Simulation summary

Q: What does DFT (r2SCAN) give for ZrPtGa (P-62c)?
A: The small-sphere absorption in water over the 400–700 nm range is 11 μm²/μm³ and the small-sphere absorption in water over the 700–1350 nm range is 3.2 μm²/μm³.

Q: What does DFT (r2SCAN) give for Cu4LaSb3 (P4/mmm, tetragonal)?
A: The small-sphere absorption in water over the 400–700 nm range is 13 μm²/μm³ and the small-sphere absorption in water over the 700–1350 nm range is 4.3 μm²/μm³.

Task: estimate the DFT (r2SCAN) result for Y2Ni3CuGe4 (P-4m2).
Answer: small-sphere absorption in water over the 400–700 nm range 20 μm²/μm³ and small-sphere absorption in water over the 700–1350 nm range 6.9 μm²/μm³

Q: What does DFT (r2SCAN) give for BiTiZr2 (P4/mmm, tetragonal)?
A: The small-sphere absorption in water over the 400–700 nm range is 11 μm²/μm³ and the small-sphere absorption in water over the 700–1350 nm range is 3.6 μm²/μm³.

Task: estimate the DFT (r2SCAN) result for Rh3Dy2Si5 (C2/c, monoclinic).
Answer: small-sphere absorption in water over the 400–700 nm range 14 μm²/μm³ and small-sphere absorption in water over the 700–1350 nm range 6.0 μm²/μm³

Task: estimate the DFT (r2SCAN) result for Au6La2Ca (P6/mmm, hexagonal).
Answer: small-sphere absorption in water over the 400–700 nm range 30 μm²/μm³ and small-sphere absorption in water over the 700–1350 nm range 7.0 μm²/μm³

Q: What does r2SCAN+rVV10 give for Sc2LaTe4 (Cmcm, orthorhombic)?
A: The small-sphere absorption in water over the 400–700 nm range is 6.9 μm²/μm³ and the small-sphere absorption in water over the 700–1350 nm range is 4.5 μm²/μm³.

Q: What does DFT (r2SCAN) give for Pt2YLaGe4 (Immm, orthorhombic)?
A: The small-sphere absorption in water over the 400–700 nm range is 13 μm²/μm³ and the small-sphere absorption in water over the 700–1350 nm range is 6.0 μm²/μm³.

Task: estimate the DFT (r2SCAN) result for GaNbScC (P-6m2, hexagonal).
Answer: small-sphere absorption in water over the 400–700 nm range 15 μm²/μm³ and small-sphere absorption in water over the 700–1350 nm range 4.0 μm²/μm³

Task: estimate the DFT (r2SCAN) result for TiIn3Sc3S8 (R-3m, rhombohedral).
Answer: small-sphere absorption in water over the 400–700 nm range 7.9 μm²/μm³ and small-sphere absorption in water over the 700–1350 nm range 2.4 μm²/μm³

Task: estimate the DFT (r2SCAN) result for Ta2HfN (P4/nmm, tetragonal).
Answer: small-sphere absorption in water over the 400–700 nm range 20 μm²/μm³ and small-sphere absorption in water over the 700–1350 nm range 4.2 μm²/μm³

Task: estimate the DFT (r2SCAN) result for Ga3Pd2NiSc3 (P-62m, hexagonal).
Answer: small-sphere absorption in water over the 400–700 nm range 15 μm²/μm³ and small-sphere absorption in water over the 700–1350 nm range 5.0 μm²/μm³

Task: estimate the DFT (r2SCAN) result for TiZr5 (Amm2, orthorhombic).
Answer: small-sphere absorption in water over the 400–700 nm range 12 μm²/μm³ and small-sphere absorption in water over the 700–1350 nm range 3.6 μm²/μm³

Q: What does DFT (r2SCAN) give for AlNbTa2 (P4/mmm, tetragonal)?
A: The small-sphere absorption in water over the 400–700 nm range is 11 μm²/μm³ and the small-sphere absorption in water over the 700–1350 nm range is 3.7 μm²/μm³.

Task: estimate the DFT (r2SCAN) result for Ni4CuZn5 (P4/mmm).
Answer: small-sphere absorption in water over the 400–700 nm range 25 μm²/μm³ and small-sphere absorption in water over the 700–1350 nm range 4.6 μm²/μm³

Task: estimate the DFT (r2SCAN) result for Ga4AuRhY2 (Amm2, orthorhombic).
Answer: small-sphere absorption in water over the 400–700 nm range 15 μm²/μm³ and small-sphere absorption in water over the 700–1350 nm range 5.6 μm²/μm³